Relaxed structures from a DFT study of TiCpCl3 adsorbed on Si/Ti-terminated C54-TiSi2(131) (axes a < b < c)

They can include metastable forms and reference structures, such as a clean host or a free molecule. Learned potentials proposed many of the starting structures, and made any amorphous part.

A slab (C5Cl3H5Si48Ti25), relaxed in rev-vdW-DF2 with the first 36 atoms held:
86
Lattice="11.2998 0 0 -0.3276 9.7828 0 0 0 25" pbc="T T F"
Ti 2.534 0.134 6.02
Si -0.004 1.211 6
Si 8.731 2.317 6.04
Ti 6.192 3.394 6.02
Si 3.653 4.472 6
Si 1.088 5.578 6.04
Ti 9.849 6.655 6.02
Si 7.311 7.733 6
Si 4.746 8.839 6.04
Si 6.667 0.95 6.575
Si 4.103 2.057 6.615
Ti 1.564 3.134 6.596
Si 10.325 4.211 6.575
Si 7.76 5.317 6.615
Ti 5.221 6.395 6.596
Si 2.682 7.472 6.575
Si 0.117 8.578 6.615
Ti 8.879 9.656 6.596
Si 4.083 0.167 8.302
Si 1.518 1.274 8.342
Ti 10.279 2.351 8.322
Si 7.74 3.428 8.302
Si 5.175 4.535 8.342
Ti 2.636 5.612 8.322
Si 0.098 6.689 8.302
Si 8.832 7.796 8.342
Ti 6.294 8.873 8.322
Si 8.189 1.013 8.918
Ti 5.651 2.09 8.898
Si 3.112 3.168 8.878
Si 0.547 4.274 8.918
Ti 9.308 5.351 8.898
Si 6.769 6.428 8.878
Si 4.204 7.535 8.918
Ti 1.666 8.612 8.898
Si 10.427 9.69 8.878
Ti 3.07 1.323 10.644
Si 0.518 2.375 10.628
Si 4.176 5.654 10.623
Si 7.841 8.921 10.608
Si 5.588 0.264 10.677
Si 9.232 3.492 10.684
Ti 6.715 4.598 10.67
Si 1.611 6.771 10.697
Ti 10.361 7.842 10.687
Si 10.819 5.367 11.127
Si 7.197 2.154 11.186
Ti 2.092 4.285 11.195
Ti 5.74 7.594 11.166
Si 3.235 8.669 11.174
Si 0.652 9.767 11.241
Ti 9.729 1.036 11.285
Si 4.614 3.271 11.322
Si 8.258 6.548 11.285
Si 8.354 4.57 12.846
Ti 7.141 0.259 12.856
Si 4.713 1.303 12.926
Si 2.093 2.437 12.902
Ti 10.823 3.519 12.944
Si 5.607 5.761 12.908
Ti 3.151 6.84 12.892
Si 0.634 7.915 13.02
Si 9.256 8.927 12.984
Si 1.045 5.544 13.211
Ti 2.588 0.005 13.444
Si 0.094 0.959 13.377
Si 8.686 2.156 13.482
Ti 6.219 3.337 13.549
Si 3.595 4.376 13.509
Si 7.162 7.57 13.474
Si 4.772 8.654 13.533
Ti 9.821 6.52 13.607
Cl 0.151 3.823 15.295
Ti 8.91 3.51 15.601
Cl 6.51 4.267 15.713
H 8.826 0.33 15.887
Cl 9.32 6.092 15.906
C 8.898 1.227 16.497
H 11.096 1.535 16.641
H 6.762 1.73 16.907
C 10.095 1.851 16.915
C 7.815 1.95 17.055
C 9.757 2.964 17.737
C 8.347 3.018 17.83
H 10.459 3.66 18.19
H 7.769 3.767 18.366

A slab (C5Cl3H5Si48Ti25), relaxed in rev-vdW-DF2 with the first 36 atoms held:
86
Lattice="11.2998 0 0 -0.3276 9.7828 0 0 0 25" pbc="T T F"
Ti 2.534 0.134 6.02
Si -0.004 1.211 6
Si 8.731 2.317 6.04
Ti 6.192 3.394 6.02
Si 3.653 4.472 6
Si 1.088 5.578 6.04
Ti 9.849 6.655 6.02
Si 7.311 7.733 6
Si 4.746 8.839 6.04
Si 6.667 0.95 6.575
Si 4.103 2.057 6.615
Ti 1.564 3.134 6.596
Si 10.325 4.211 6.575
Si 7.76 5.317 6.615
Ti 5.221 6.395 6.596
Si 2.682 7.472 6.575
Si 0.117 8.578 6.615
Ti 8.879 9.656 6.596
Si 4.083 0.167 8.302
Si 1.518 1.274 8.342
Ti 10.279 2.351 8.322
Si 7.74 3.428 8.302
Si 5.175 4.535 8.342
Ti 2.636 5.612 8.322
Si 0.098 6.689 8.302
Si 8.832 7.796 8.342
Ti 6.294 8.873 8.322
Si 8.189 1.013 8.918
Ti 5.651 2.09 8.898
Si 3.112 3.168 8.878
Si 0.547 4.274 8.918
Ti 9.308 5.351 8.898
Si 6.769 6.428 8.878
Si 4.204 7.535 8.918
Ti 1.666 8.612 8.898
Si 10.427 9.69 8.878
Ti 3.073 1.312 10.62
Si 0.514 2.378 10.627
Si 4.179 5.652 10.616
Si 7.849 8.924 10.618
Si 5.599 0.262 10.669
Si 9.243 3.499 10.685
Ti 6.716 4.598 10.662
Si 1.609 6.782 10.704
Ti 10.367 7.84 10.701
Si 7.213 2.159 11.183
Ti 2.087 4.294 11.209
Si 10.825 5.368 11.157
Ti 5.743 7.597 11.158
Si 3.238 8.669 11.172
Ti 9.727 1.047 11.3
Si 4.611 3.262 11.284
Si 8.262 6.538 11.277
Si 0.648 9.78 11.264
Ti 7.146 0.276 12.861
Si 4.696 1.29 12.894
Si 2.079 2.406 12.853
Si 8.33 4.578 12.877
Si 5.631 5.782 12.898
Ti 3.165 6.832 12.872
Ti 10.831 3.517 12.95
Si 0.647 7.879 13.04
Si 9.276 8.942 12.997
Si 1.074 5.5 13.313
Si 0.09 0.991 13.429
Si 3.654 4.353 13.421
Ti 2.258 9.776 13.448
Si 8.686 2.192 13.505
Ti 6.18 3.33 13.5
Si 7.176 7.594 13.462
Si 4.778 8.654 13.525
Ti 9.813 6.52 13.576
Cl 0.769 4.162 15.153
Ti 8.624 3.708 15.543
Cl 6.271 4.102 15.74
Cl 9.336 6.076 15.885
H 8.691 0.608 16.1
H 11.047 1.901 16.206
C 8.877 1.551 16.609
C 10.125 2.232 16.675
C 7.942 2.288 17.372
H 6.894 2.038 17.501
C 9.952 3.385 17.479
H 10.715 4.125 17.703
C 8.597 3.434 17.895
H 8.138 4.215 18.497

A slab (C5Cl3H5Si48Ti25), relaxed in rev-vdW-DF2 with the first 36 atoms held:
86
Lattice="11.2998 0 0 -0.3276 9.7828 0 0 0 25" pbc="T T F"
Ti 2.534 0.134 6.02
Si -0.004 1.211 6
Si 8.731 2.317 6.04
Ti 6.192 3.394 6.02
Si 3.653 4.472 6
Si 1.088 5.578 6.04
Ti 9.849 6.655 6.02
Si 7.311 7.733 6
Si 4.746 8.839 6.04
Si 6.667 0.95 6.575
Si 4.103 2.057 6.615
Ti 1.564 3.134 6.596
Si 10.325 4.211 6.575
Si 7.76 5.317 6.615
Ti 5.221 6.395 6.596
Si 2.682 7.472 6.575
Si 0.117 8.578 6.615
Ti 8.879 9.656 6.596
Si 4.083 0.167 8.302
Si 1.518 1.274 8.342
Ti 10.279 2.351 8.322
Si 7.74 3.428 8.302
Si 5.175 4.535 8.342
Ti 2.636 5.612 8.322
Si 0.098 6.689 8.302
Si 8.832 7.796 8.342
Ti 6.294 8.873 8.322
Si 8.189 1.013 8.918
Ti 5.651 2.09 8.898
Si 3.112 3.168 8.878
Si 0.547 4.274 8.918
Ti 9.308 5.351 8.898
Si 6.769 6.428 8.878
Si 4.204 7.535 8.918
Ti 1.666 8.612 8.898
Si 10.427 9.69 8.878
Ti 3.07 1.323 10.645
Si 0.517 2.375 10.629
Si 4.176 5.654 10.624
Si 7.841 8.921 10.607
Si 5.588 0.264 10.676
Si 9.232 3.492 10.684
Ti 6.715 4.598 10.67
Si 1.611 6.771 10.697
Ti 10.361 7.841 10.687
Si 10.819 5.367 11.127
Si 7.197 2.154 11.185
Ti 2.093 4.285 11.194
Ti 5.74 7.594 11.166
Si 3.235 8.669 11.174
Si 0.652 9.767 11.241
Ti 9.729 1.036 11.286
Si 4.614 3.271 11.321
Si 8.259 6.547 11.285
Si 8.353 4.57 12.846
Ti 7.14 0.258 12.854
Si 4.713 1.303 12.926
Si 2.092 2.438 12.902
Ti 10.822 3.519 12.946
Si 5.608 5.76 12.908
Ti 3.151 6.84 12.892
Si 0.634 7.915 13.02
Si 9.255 8.924 12.982
Si 1.046 5.544 13.21
Ti 2.588 0.005 13.443
Si 0.095 0.958 13.378
Si 8.685 2.155 13.482
Ti 6.218 3.336 13.549
Si 3.593 4.376 13.509
Si 7.16 7.57 13.475
Si 4.772 8.654 13.533
Ti 9.821 6.519 13.608
Cl 0.141 3.82 15.3
Ti 8.91 3.504 15.604
Cl 6.506 4.259 15.714
H 8.957 0.325 15.863
Cl 9.313 6.09 15.906
C 8.965 1.219 16.482
H 11.14 1.609 16.732
H 6.793 1.632 16.802
C 7.829 1.892 16.998
C 10.116 1.884 16.96
C 8.284 2.97 17.808
C 9.698 2.977 17.773
H 7.655 3.688 18.327
H 10.351 3.696 18.261

A slab (C5Cl3H5Si48Ti25), relaxed in rev-vdW-DF2 with the first 36 atoms held:
86
Lattice="11.2998 0 0 -0.3276 9.7828 0 0 0 25" pbc="T T F"
Ti 2.534 0.134 6.02
Si -0.004 1.211 6
Si 8.731 2.317 6.04
Ti 6.192 3.394 6.02
Si 3.653 4.472 6
Si 1.088 5.578 6.04
Ti 9.849 6.655 6.02
Si 7.311 7.733 6
Si 4.746 8.839 6.04
Si 6.667 0.95 6.575
Si 4.103 2.057 6.615
Ti 1.564 3.134 6.596
Si 10.325 4.211 6.575
Si 7.76 5.317 6.615
Ti 5.221 6.395 6.596
Si 2.682 7.472 6.575
Si 0.117 8.578 6.615
Ti 8.879 9.656 6.596
Si 4.083 0.167 8.302
Si 1.518 1.274 8.342
Ti 10.279 2.351 8.322
Si 7.74 3.428 8.302
Si 5.175 4.535 8.342
Ti 2.636 5.612 8.322
Si 0.098 6.689 8.302
Si 8.832 7.796 8.342
Ti 6.294 8.873 8.322
Si 8.189 1.013 8.918
Ti 5.651 2.09 8.898
Si 3.112 3.168 8.878
Si 0.547 4.274 8.918
Ti 9.308 5.351 8.898
Si 6.769 6.428 8.878
Si 4.204 7.535 8.918
Ti 1.666 8.612 8.898
Si 10.427 9.69 8.878
Ti 3.036 1.337 10.647
Si 0.523 2.391 10.643
Ti 6.702 4.577 10.645
Si 4.185 5.661 10.617
Si 7.816 8.92 10.641
Si 5.607 0.254 10.682
Si 9.274 3.495 10.675
Si 1.608 6.774 10.685
Ti 10.358 7.836 10.682
Ti 2.115 4.3 11.146
Ti 9.742 1.022 11.216
Si 7.199 2.136 11.246
Si 10.876 5.387 11.207
Ti 5.735 7.572 11.209
Si 3.235 8.681 11.169
Si 4.614 3.273 11.258
Si 8.241 6.532 11.275
Si 0.627 9.77 11.268
Si 4.578 1.321 12.799
Si 8.23 4.546 12.76
Si 5.635 5.731 12.949
Ti 3.16 6.813 12.858
Si 0.674 7.781 12.932
Ti 7.097 0.305 13.03
Si 1.996 2.522 12.979
Ti 10.777 3.631 13.049
Si 9.256 8.936 12.969
Ti 2.514 0.011 13.431
Si 0.052 1.016 13.395
Si 8.884 2.029 13.414
Si 3.615 4.341 13.472
Si 1.247 5.338 13.46
Ti 9.832 6.448 13.511
Si 7.231 7.567 13.526
Si 4.683 8.667 13.486
Ti 6.154 3.266 13.605
Cl 6.348 1.348 15.276
Cl 9.909 4.829 15.381
Ti 8.405 2.706 15.744
Cl 6.617 4.314 15.878
H 10.06 0.107 16.026
H 0.041 2.434 16.502
C 9.7 0.92 16.652
C 10.378 2.14 16.913
H 7.719 0.17 17.353
C 8.472 0.952 17.359
C 9.566 2.918 17.786
C 8.384 2.188 18.054
H 9.798 3.915 18.152
H 7.544 2.525 18.657
